r²SCAN predicts that orthorhombic Tl₃AgH₄ [Imm2] (using the Cs₃AgH₄ cell parameters) has a mean electron effective mass of 0.55 m_e.
HSE06+D3 gives HCl [Pnma] (at 6 GPa) a mean electron effective mass of 0.56 m_e.